First-principles data

According to r2SCAN+D3(BJ), TiSn$_4$S$_4$Se$_6$ (P3m1) (+2.25% biaxial strain in the (0001) plane) has a strain energy of 10.62 meV/atom and a mean in-plane stress (negative in compression) of 3.008 GPa.

According to mTASK, AlInSe$_2$ (Cc) has a hole effective mass m$_h$* harmonically averaged over directions of 0.566 mₑ.